DFT results

freestanding (101)-oriented tetragonal Hf$_{0.5}$Zr$_{0.5}$O$_{2}$ (P42/nmc) thin film with a thickness of 5 cation layers, indexed with a = 3.6 Å, b = 3.6 Å, c = 5.2 Å, alternating Hf/Zr layers, coverage of 3 HCl per 45 Å² surface cell on each side by PBEsol on r²SCAN+rVV10 geometries (remark: not checked against measurements; the bare film is only metastable; it may have no barrier to the lower form; only metastable) -> mean HCl uptake energy per molecule, relative to the adsorbate-free film (negative if downhill) -1.292 eV